Simulation summary

monoclinic Na5SnAs3 (P2_1/c, monoclinic) by r2SCAN -> electric field gradient Vzz at Sn -6.43 ×10²¹ V/m², EFG asymmetry (Sn) 0.62
monoclinic Ca3CuSi3 (C2/m, monoclinic) by r2SCAN -> unscreened free-electron (Drude) plasma energy 2.59 eV, minimum Drude plasma frequency over polarization directions 1.66 eV, energy of the lowest-lying plasmon 13.98 eV, solar absorptance at zero transmittance 58 %, T_vis of a 10 nm film 28 %, spectral extent of optical hyperbolicity 0.16 eV
monoclinic Cu5Au6Zn (P2/m, monoclinic) by r2SCAN -> Bader volume averaged over Cu sites 11.1 Å3, Bader volume averaged over Au sites 18.4 Å3, Bader volume averaged over Zn sites 10.9 Å3
hexagonal Sr(BF4)(PF6) (P-62m, hexagonal) by r2SCAN -> dNN(B–F) 1.40 angstrom, dNN(P–F) 1.58 angstrom, dNN(Sr–F) 2.44 angstrom
tetragonal NaCeCu2F8 (I422, tetragonal) by r2SCAN+U -> me* (∥ ab) 14 mₑ, electron effective mass along the c axis 3.8 mₑ
monoclinic Cs3NdCr3O12 (C2/c, monoclinic) by r2SCAN (remark: 4f levels left out) -> energy above the hull (EAH) 0.0 meV/atom, mass per unit volume 4.07 g/cc
rhombohedral Rb3Pa3UN8 (R-3m, rhombohedral) by r2SCAN -> me* (∥ ab) 6.9 mₑ, electron effective mass along the c axis 2.9 mₑ
cubic Ba2MgSn (Fm-3m, cubic) by r2SCAN -> plasma energy 1.92 eV, square root of the mean-square Fermi velocity 5.90 ×10⁵ m/s, ρ·λ 86.0 ×10⁻¹⁶ Ω m²
hexagonal lead(II) iodide (P6_3mc, hexagonal) by r2SCAN+rVV10 -> effective mass of electrons 0.38 mₑ
tetragonal SmCoGa5 (P4/mmm, tetragonal) by r2SCAN -> shear elastic modulus 61.4 GPa, tensile modulus 151 GPa, Poisson's ratio σ 0.23, mass per unit volume 7.62 g/cc, bulk modulus B 93.9 GPa, universal anisotropy index A^U 0.06
monoclinic HgSO4·3H2O (Cc, monoclinic) by r2SCAN+rVV10 -> effective mass of holes in a direction inclined at 11° to [10−1] 3.2 mₑ, hole effective mass along b 3.4 mₑ, effective mass of holes in a direction inclined at 5° to [101] 4.7 mₑ
Y2NiAuAl4 (Amm2) by r2SCAN -> C11 157 GPa, C12 96.6 GPa, C13 37.5 GPa, C22 187 GPa, C23 70.4 GPa, C33 149 GPa
Ba13Mg2 (P-1) by r2SCAN -> C44 6.2 GPa, C55 4.9 GPa, C66 6.7 GPa, C14 -0.1 GPa, C15 -0.7 GPa, C16 1.1 GPa
Rb2Sc2NpSe6 (C2/m), 237Np Mössbauer spectrum by r2SCAN+rVV10 -> Np IS vs. NpAl2 -2 mm/s
rhombohedral Ti3Mo3Sb2 (R32, rhombohedral) by r2SCAN -> Mo quadrupolar coupling magnitude 2.51 MHz, maximum molybdenum nuclear quadrupole resonance (NQR) frequency 0.735 MHz, electric field gradient Vzz at Sb 1.45 ×10²¹ V/m², EFG asymmetry (Sb) 0.00, Sb quadrupolar coupling magnitude 19.0 MHz, maximum antimony nuclear quadrupole resonance (NQR) frequency 5.71 MHz
cubic Cu2CoO4 (Fd-3m, cubic) by r2SCAN+U -> magnetic moment at the Cu site 0.99 μ_B, magnetic moment at the Co site -2.29 μ_B, magnetic moment at the O site 0.38 μ_B